Simulation summary

LiGe$_{6}$ (Cmcm, no. 63); DFT-PBEsol; DOS within ~0.4 eV of E$_{F}$ 0.299 states/eV per atom
PtSn$_{2}$TiS$_{8}$ (Cm, no. 8), external pressure of 2 GPa; hybrid DFT (HSE06); calculated bandgap energy 0.26 eV
delafossite CuInO2 (R-3m), +2.25% shear strain between [0001] and [11-20]; DFT-PBEsol; energy relative to the unstrained structure 0.387 meV/atom; shear stress 0.405 GPa
PtCoRuNb (Pmmm, no. 47), (001) in-plane biaxial strain of +3%; BEEF-vdW; atomic volume 14.8 Å³ per atom